## bare (110) face of tungsten, trichloro(cyclopentadienyl)hafnium adsorbed on a full inhibitor layer of butanethiol (bound by BuSH → C4H9S* + ½ H2; 6.1 per nm²), in-plane cell area 1.48 nm²
r2SCAN+rVV10 results
remark: not checked against measurements
molecular adsorption energy (negative if bound): -0.32 eV

## model native oxide of Mo: a-MoO3, 4.1 OH nm⁻², reaction O-H* + Mo(PhEt)2 → O-Mo(PhEt)(PhEt·H)* (Mo(PhEt)2 = bis(ethylbenzene)molybdenum), 1.46 nm² surface unit cell, gas-phase pressure of 10 Pa
transition-state theory on rev-vdW-DF2//r2SCAN+rVV10 results
remark: this method missed its lab check on sticking probabilities; a higher saddle may lie on the way; a lower path may exist; one patch of a glass that a learned potential made; other bonds change too; with estimated vibrations
log10(k/s⁻¹) from the adsorbed state at 250 °C: -3.1

## a-HfO2 with an OH site density of 6.7 sites/nm², reaction O-H* + GaMe3 → O-GaMe2* + CH4 (GaMe3 = trimethylgallium) at a full inhibitor layer of aniline (bound by aniline + OH* → C6H6N* + H2O; 4.2 per nm²), 1.19 nm² surface unit cell, gas-phase pressure of 10 Pa
transition-state theory on r2SCAN+rVV10 results
remark: not checked against measurements; one patch of a glass that a learned potential made; with estimated vibrations
Arrhenius activation energy of the surface reaction starting from the adsorbed state at 250 °C: 1.20 eV
lg(A/s⁻¹) for the forward reaction of the adsorbed reactant, T = 250 °C: 8.0
log10(k/s⁻¹) from the adsorbed state at 250 °C: -3.5
log10 of the rate constant of the reverse reaction in s⁻¹ at 250 °C: -9.1
E_a,des of the gaseous product at 250 °C (Arrhenius): 0.03 eV
log10 of the attempt frequency for desorption of the volatile product in s⁻¹ at 250 °C: 12.6

## bare (111) face of copper, reaction [C2H4S2]H* + HfCl4 → [C2H4S2]HfCl3* + HCl at a full inhibitor layer of 1,2-ethanedithiol (bound by ethanedithiol → C2H5S2* + ½ H2; 6.1 per nm²), 1.48 nm² surface unit cell, gas-phase pressure of 10 Pa
transition-state theory on r2SCAN+rVV10 results
remark: not checked against measurements; an unconfirmed saddle; with estimated vibrations
Arrhenius activation energy of the surface reaction starting from the adsorbed state at 250 °C: 0.87 eV
lg(A/s⁻¹) for the forward reaction of the adsorbed reactant, T = 250 °C: 13.1
log10(k/s⁻¹) from the adsorbed state at 250 °C: 4.7
log10 of the rate constant of the reverse reaction in s⁻¹ at 250 °C: 10.6
log10 γ (γ = reaction probability per collision) at 250 °C: -5.8